{"compound": "KLaS2 (potassium lanthanum sulfide)", "space_group": "R-3m, rhombohedral", "method": "r2SCAN, with faces that PET-OMat relaxed and DFT didn't", "formation energy of a 5 nm nanoparticle (slabs relaxed with an MLIP only) [eV/atom]": -2.113}
{"compound": "LaNbO4", "space_group": "I41/a", "method": "r2SCAN, with faces that PET-OMat relaxed and DFT didn't", "formation energy of a 5 nm nanoparticle (slabs relaxed with an MLIP only) [eV/atom]": -3.338}
{"compound": "TiSiS", "space_group": "P4/nmm", "method": "r2SCAN, with faces that PET-OMat relaxed and DFT didn't", "formation energy of a 5 nm nanoparticle (slabs relaxed with an MLIP only) [eV/atom]": -0.978}
{"compound": "yttrium gallium hydride Y2GaH2", "space_group": "P-3m1, trigonal", "method": "r2SCAN, with faces that PET-OMat relaxed and DFT didn't", "formation energy of a 5 nm nanoparticle (slabs relaxed with an MLIP only) [eV/atom]": -0.530}
{"compound": "wakefieldite (yttrium vanadate)", "method": "r2SCAN, with faces that PET-OMat relaxed and DFT didn't", "formation energy of a 5 nm nanoparticle (slabs relaxed with an MLIP only) [eV/atom]": -3.220}
{"compound": "AcPaO4", "space_group": "I41/a", "method": "r2SCAN, with faces that PET-OMat relaxed and DFT didn't", "formation energy of a 5 nm nanoparticle (slabs relaxed with an MLIP only) [eV/atom]": -3.822}
{"compound": "Pb2O(SO4) (dilead oxide sulfate)", "space_group": "C2/m, monoclinic", "method": "r2SCAN, with faces that PET-OMat relaxed and DFT didn't", "formation energy of a 5 nm nanoparticle (slabs relaxed with an MLIP only) [eV/atom]": -1.493}
{"compound": "H-lanthanum orthoborate", "space_group": "P21/m, monoclinic", "method": "r2SCAN, with faces that PET-OMat relaxed and DFT didn't", "formation energy of a 5 nm nanoparticle (slabs relaxed with an MLIP only) [eV/atom]": -3.272}
{"compound": "Y2Fe2Br", "space_group": "P-6m2", "system": "face: (0 0 1)", "method": "PBE, with faces that PET-OMat relaxed and DFT didn't", "formation energy of a 5 nm nanoparticle (slabs relaxed with an MLIP only) [eV/atom]": -0.506}
{"compound": "Zr2Tl2B", "space_group": "P-3m1", "system": "face: (0 0 1)", "method": "r2SCAN, with faces that PET-OMat relaxed and DFT didn't", "formation energy of a 5 nm nanoparticle (slabs relaxed with an MLIP only) [eV/atom]": -0.221}
{"compound": "barium nickel oxide BaNiO2", "space_group": "Cmcm, orthorhombic", "method": "r2SCAN, with faces that PET-OMat relaxed and DFT didn't", "formation energy of a 5 nm nanoparticle (slabs relaxed with an MLIP only) [eV/atom]": -1.985}
{"compound": "2H-CuO2Y", "method": "BEEF-vdW, with faces that PET-OMat relaxed and DFT didn't", "formation energy of a 5 nm nanoparticle (slabs relaxed with an MLIP only) [eV/atom]": -2.327}
{"compound": "magnesium tantalum boride MgTaB4", "space_group": "P6/mmm, hexagonal", "method": "r2SCAN, with faces that PET-OMat relaxed and DFT didn't", "formation energy of a 5 nm nanoparticle (slabs relaxed with an MLIP only) [eV/atom]": -0.346}
{"compound": "NpSbTe", "space_group": "P4/nmm", "system": "face: (0 0 1)", "method": "r2SCAN, with faces that PET-OMat relaxed and DFT didn't", "formation energy of a 5 nm nanoparticle (slabs relaxed with an MLIP only) [eV/atom]": -1.044}
{"compound": "LiAlS2 (lithium aluminum disulfide)", "space_group": "Pna21, orthorhombic", "method": "r2SCAN, with faces that PET-OMat relaxed and DFT didn't", "formation energy of a 5 nm nanoparticle (slabs relaxed with an MLIP only) [eV/atom]": -1.382}
{"compound": "rocksalt scandium monosulphide", "method": "r2SCAN, with faces that PET-OMat relaxed and DFT didn't", "formation energy of a 5 nm nanoparticle (slabs relaxed with an MLIP only) [eV/atom]": -2.046}
{"compound": "N2SeTi2", "space_group": "P-3m1, trigonal", "method": "r2SCAN, with faces that PET-OMat relaxed and DFT didn't", "formation energy of a 5 nm nanoparticle (slabs relaxed with an MLIP only) [eV/atom]": -1.445}
{"compound": "gadolinium aluminum silicide GdAlSi", "space_group": "P-6m2, hexagonal", "system": "face: (0 0 1)", "method": "r2SCAN, with faces that PET-OMat relaxed and DFT didn't", "formation energy of a 5 nm nanoparticle (slabs relaxed with an MLIP only) [eV/atom]": -0.504}
{"compound": "magnesium aluminum boride MgAlB4", "space_group": "P6/mmm, hexagonal", "method": "r2SCAN, with faces that PET-OMat relaxed and DFT didn't", "formation energy of a 5 nm nanoparticle (slabs relaxed with an MLIP only) [eV/atom]": -0.053}
{"compound": "B2 ruthenium monosilicide", "system": "face: (1 0 0)", "method": "r2SCAN+rVV10, with faces that PET-OMat relaxed and DFT didn't", "formation energy of a 5 nm nanoparticle (slabs relaxed with an MLIP only) [eV/atom]": -0.513}
{"compound": "YAlO3 (yttrium monoaluminate)", "space_group": "R-3c, rhombohedral", "method": "BEEF-vdW, with faces that PET-OMat relaxed and DFT didn't", "formation energy of a 5 nm nanoparticle (slabs relaxed with an MLIP only) [eV/atom]": -3.219}
{"compound": "BaBi2O6", "space_group": "P-31m", "system": "face: (0 0 1)", "method": "r2SCAN, with faces that PET-OMat relaxed and DFT didn't", "formation energy of a 5 nm nanoparticle (slabs relaxed with an MLIP only) [eV/atom]": -1.414}
{"compound": "Zn4Ga", "space_group": "P-3m1", "method": "r2SCAN, with faces that PET-OMat relaxed and DFT didn't", "formation energy of a 5 nm nanoparticle (slabs relaxed with an MLIP only) [eV/atom]": 0.102}
{"compound": "AsNbSi", "space_group": "P4/nmm, tetragonal", "method": "r2SCAN, with faces that PET-OMat relaxed and DFT didn't", "formation energy of a 5 nm nanoparticle (slabs relaxed with an MLIP only) [eV/atom]": -0.468}